Calculated properties

trigonal InGa5Sb3As3 (space group P3m1) | DFT (r2SCAN) | density: 5.446 g/cm³ | mean distance to the nearest neighbour: 2.535 Å | lattice constant a: 4.215 Å | lattice constant c: 20.88 Å | mean distance from the Sb site to its 4 nearest neighbours: 2.640 Å
K2Al2Se3Te (space group C2) | SevenNet-0+D3(BJ) (machine-learned potential) | bulk modulus: 26 GPa
SnSi3GeO9 (space group C2) | DFT-PBEsol | mean electron effective mass: 1.79 electron masses
tetragonal vanadium nickel silicide VNi2Si2 (space group P4/mbm) | SOGGA11 | formation energy: -0.31 eV per atom
tetragonal magnesium lead selenide Mg2PbSe4 (space group I-42m) | PET-OMat-S (machine-learned potential) | bulk modulus: 20 GPa
cubic niobium(II) oxide (space group Pm-3m), (110) biaxial strain, ε = +3% | SOGGA11 | lowest optical phonon at the zone centre (negative if imaginary): 68.81 cm⁻¹
tetragonal intermetallic MgCu2Sn (space group P4/mmm) | DFT (r2SCAN) (remark: doubtful) | mean Fermi velocity: 10.65 10⁵ m/s
rhombohedral Ga5Al2P3Sb4 (space group R3m), at 3 GPa | DFT-PBEsol | calculated band gap: 0.00 eV